With DFT-HSE06, we obtain for interstitial Mn in alpha-SnO (space group P4/nmm) (remark: a lower state may be missing; this method missed its lab check) a minimum stable charge state of 0.00 e. With DD-RSH-CAM, we obtain for Cd on Zn's site in MgZnO2 (space group Pmc21) (an ordered alloy) (remark: a further charge may be stable) a minimum stable charge state of 0.00 e. Calculations on an Ag dopant on a Mo site in 2H-molybdenum(IV) selenide with r2SCAN+rVV10 with HSE06 band edges (remark: a further charge may be stable; a charge may not be stable) yield a minimum stable charge state of -2 e. Calculations on a Cl dopant on a Se site in cubic ordered ZnSe0.25S0.75 (space group P-43m) (ordered alloy) with DD-RSH-CAM (remark: a charge may not be stable; this method missed its lab check) yield a minimum stable charge state of -1 e. With DFT-HSE06, we obtain for an interstitial F atom in zircon-type ZrSiO4 (remark: a lower state may be missing; a further charge may be stable; this method missed its lab check) a minimum stable charge state of -1 e. Calculations on an I dopant on a Sb site in gallium(III) antimonide with DD-RSH-CAM (remark: a charge may not be stable; a further charge may be stable) yield a minimum stable charge state of -2 e. Calculations on a Ru dopant on a Sc site in C-type scandium(III) oxide (at the 8a Wyckoff position with 6 O nearest neighbours, average distance 2.12 Å) with DFT-HSE06 (remark: a charge may not be stable) yield a minimum stable charge state of -3 e. With DFT-HSE06, we obtain for a Fe dopant on a Pb site in antiferroelectric lead zirconium oxide (at the 4g position with 4 O nearest neighbors at 2.50 Å on average) (remark: a charge may not be stable; this method missed its lab check) a minimum stable charge state of -3 e. With DFT-HSE06, we obtain for a W dopant on a Pb site in galena (lead sulphide) (remark: a further charge may be stable; this method missed its lab check) a minimum stable charge state of 0.00 e. With DD-RSH-CAM, we obtain for a Cu dopant on an In site in indium(III) phosphide (remark: a charge may not be stable; a further charge may be stable; this method missed its lab check) a minimum stable charge state of -2 e. With r2SCAN with HSE06 band edges, we obtain for a Fe dopant on a Ti site in rutile titania (space group P42/mnm) (remark: a further charge may be stable; this method missed its lab check) a minimum stable charge state of -2 e. Calculations on an interstitial W atom in tetragonal ordered Ga0.5Al0.5Sb (space group P-4m2) (ordered alloy) with DD-RSH-CAM (remark: a lower state may be missing; this method missed its lab check) yield a minimum stable charge state of 0.00 e. With r2SCAN with HSE06 band edges, we obtain for a Pd dopant on an In site in indium(III) nitride (remark: a further charge may be stable; this method missed its lab check) a minimum stable charge state of 0.00 e. Calculations on Cr on B's site in Al7BN8 (space group Cm) (an ordered alloy) with DD-RSH-CAM (remark: the carriers may be the host's own; a charge may not be stable; this method missed its lab check) yield a minimum stable charge state of -3 e. Calculations on a Cl dopant on a S site in 2H-molybdenum(IV) sulfide with DFT-HSE06 (remark: this method missed its lab check) yield a minimum stable charge state of 0.00 e. Calculations on an interstitial Mg atom in luzonite Ga0.75Al0.25As (space group P-43m) (ordered alloy) with DFT-HSE06 (remark: a further charge may be stable; a lower state may be missing; the guest may have taken a host atom's site; this method missed its lab check) yield a minimum stable charge state of 0.00 e. With r2SCAN with HSE06 band edges, we obtain for Pb on Al's site in ScAl7N8 (space group Cm) (an ordered alloy, on the 2a site with 4 N neighbours at a mean 1.91 Å) (remark: a charge may not be stable; this method missed its lab check) a minimum stable charge state of -2 e. Calculations on an interstitial Mn atom in monoclinic ordered Ga0.125Al0.875N (space group Cm) (ordered alloy) with DD-RSH-CAM (remark: a lower state may be missing; this method missed its lab check) yield a minimum stable charge state of -2 e. With r2SCAN with HSE06 band edges, we obtain for a Nb dopant on a Si site in β-trisilicon tetranitride (space group P63/m) (remark: a charge may not be stable; the carriers may be the host's own; a further charge may be stable; this method missed its lab check) a minimum stable charge state of -4 e. Calculations on an As dopant on an O site in trigonal yttrium oxide fluoride with DD-RSH-CAM (remark: this method missed its lab check) yield a minimum stable charge state of -1 e. With DFT-HSE06, we obtain for a Rh dopant on an Al site in cubic ordered AlSb0.75As0.25 (space group P-43m) (ordered alloy) (remark: a charge may not be stable) a minimum stable charge state of -2 e. With DFT-HSE06, we obtain for a Mg dopant on an In site in bixbyite indium sesquioxide (substitutional on Wyckoff letter d (multiplicity 24), surrounded by 6 oxygen atoms averaging 2.19 Å away) (remark: a further charge may be stable; not checked against measurements) a minimum stable charge state of -1 e. With DD-RSH-CAM, we obtain for a Pd dopant on a La site in bixbyite lanthanum(III) oxide (at the 8a Wyckoff position with 6 O nearest neighbours, average distance 2.45 Å) (remark: a further charge may be stable) a minimum stable charge state of -3 e. With r2SCAN+rVV10 with HSE06 band edges, we obtain for an interstitial K atom in rock salt lead(II) selenide (remark: a lower state may be missing; this method missed its lab check) a minimum stable charge state of 0.00 e. Calculations on an interstitial Au atom in argutite (germanium oxide) with DFT-HSE06 (remark: a lower state may be missing; this method missed its lab check) yield a minimum stable charge state of 0.00 e. Calculations on a Ru dopant on a Zr site in rhombohedral ordered PbZr0.5Ti0.5O3 (space group R3m) with DD-RSH-CAM (remark: a charge may not be stable; the carriers may be the host's own; a further charge may be stable) yield a minimum stable charge state of -4 e. Calculations on an interstitial Mn atom in C-type yttrium(III) oxide with r2SCAN with HSE06 band edges (remark: a lower state may be missing; a charge may not be stable; the carriers may be the host's own) yield a minimum stable charge state of -2 e. Calculations on a Sr dopant on a W site in 2H-tungsten(IV) selenide with DFT-HSE06 (remark: a further charge may be stable; a charge may not be stable) yield a minimum stable charge state of -2 e. With DD-RSH-CAM, we obtain for an interstitial Si atom in zinc blende boron nitride (remark: a lower state may be missing; the guest may have taken a host atom's site; this method missed its lab check) a minimum stable charge state of -1 e. Calculations on interstitial Cr in BiSbTe3 (space group P2/m) (an ordered alloy) with DD-RSH-CAM (remark: a lower state may be missing; a further charge may be stable; this method missed its lab check) yield a minimum stable charge state of 0.00 e.